First-principles data

- interstitial H near the interface of nitrided SiO2 on 4H-SiC(11-20), 3.8 Å into the amorphous SiO2 from interface 2, bonded to 1 N at charge +1, bonded to 1 Si at charge -1: HSE06 (remark: one site in one model; its depth differs with its charge; this method missed its lab check) transition level above valence band of 4H-SiC (+1/-1) 2.59 eV, transition level below conduction band of 4H-SiC (+1/-1) 0.54 eV, transition level above valence band of amorphous SiO2 (+1/-1) 5.17 eV, transition level below conduction band of amorphous SiO2 (+1/-1) 2.30 eV